HSE06 predicts that a Cu<sub>4</sub>PdY<sub>5</sub>(110) slab (space group P4/mmm, #123) (7.3 Å thick film) has a calculated band gap of 0.00 eV.

HISS+SOC predicts that the (11-20) surface of Pb3CdS2Se2 (space group R-3m) (6.2 Å film) has a calculated band gap of 0.70 eV.

GGA-PBEsol predicts that a Pd<sub>2</sub>CaSb(100) slab (space group Pnma, #62) (11.3 Å thick film) has a calculated band gap of 0.00 eV.

HSE06 predicts that the (11-20) surface of Ba6Pd2Zn (space group P-31m) (15.7 Å film) has a calculated band gap of 0.00 eV.

HSE06 gives the (11-20) surface of RbIrPoO6 (space group P312) (5.5 Å film) (remark: doubtful: the cell may not be fully relaxed) a calculated band gap of 1.50 eV.

HSE12s+SOC gives a (100) thin film of Sn<sub>2</sub>ZnPdSr (around 9 Å in thickness, indices relative to the ordered structure's axes, outermost Pd exchanged for Au) a calculated band gap of 0.00 eV.

r²SCAN predicts that the (001) surface of Ba2VO4 (space group I4/mmm) (19.9 Å film) (remark: doubtful: the gap is so narrow that the bands may be crossed or inverted) has a calculated band gap of 0.10 eV.

HSE06 predicts that a NiThSi(110) slab (space group I4<sub>1</sub>md, #109) (10.0 Å thick film) has a calculated band gap of 0.00 eV.

r²SCAN predicts that a (100) film of NbMo2Al8 (about 14 Å thick (on the ordered crystal's own axes)) has a calculated band gap of 0.00 eV.

GGA-PBEsol predicts that an In<sub>3</sub>CuPt<sub>2</sub>La<sub>3</sub>(10-10) slab (space group P-62m, #189) (20.0 Å thick film) has a calculated band gap of 0.00 eV.

HISS+SOC predicts that a RuCs<sub>2</sub>O<sub>2</sub>Cl<sub>4</sub>(100) slab (space group I4/mmm, #139) (10.9 Å thick film) has a calculated band gap of 3.54 eV.

HSE06 predicts that GaSr<sub>2</sub>SiN (space group P2<sub>1</sub>/m, #11) has a calculated band gap of 0.62 eV.

GGA-PBEsol predicts that Sb<sub>2</sub>ScAlO<sub>6</sub> (space group R3m, #160) has a calculated band gap of 3.07 eV.

mBEEF predicts that Ce<sub>2</sub>Si<sub>7</sub> (space group Cmmm, #65) has a calculated band gap of 0.00 eV.

MS-B86bl predicts that the (110) surface of SrRhAuGa2 (space group P4/nmm) (8.7 Å film) has a calculated band gap of 0.00 eV.

HSE06 gives a NiNbGe(100) slab (space group Pnma, #62) (12.5 Å thick film) a calculated band gap of 0.00 eV.

HSE06 predicts that Al<sub>3</sub>Pt<sub>2</sub>La<sub>2</sub>Mg (space group Cm, #8) has a calculated band gap of 0.00 eV.

HSEsol gives the (110) surface of FeCoPt (space group I4mm) (5.7 Å film) a calculated band gap of 0.00 eV.

HSE06 predicts that HgPH<sub>3</sub> (space group P2<sub>1</sub>/m, #11) has a calculated band gap of 2.44 eV.

r²SCAN predicts that Mn<sub>2</sub>NbZr (space group Fm-3m, #225) has a calculated band gap of 0.00 eV.

HSE06 gives an InNi<sub>5</sub>(100) slab (space group Cmmm, #65) (5.5 Å thick film) a calculated band gap of 0.00 eV.

HSE06 predicts that Ni<sub>5</sub>GeS<sub>2</sub> (space group I4/mmm, #139) has a calculated band gap of 0.00 eV.

HSE06 gives CuAu<sub>8</sub> (space group I4/mmm, #139) a calculated band gap of 0.00 eV.

r²SCAN predicts that a ZnHg<sub>2</sub>Te<sub>3</sub>(010) slab (space group Cc, #9) (13.5 Å thick film) has a calculated band gap of 0.91 eV.